rev-vdW-DF2 run on Ca₂TiRh₄As₃ in P4̄m2, no. 115, point defect Sb_As (4-fold site), 1 out of 9 (remark: doubtful: it includes the strain energy of another functional's geometry) finished: ΔE_sub = 0.63 eV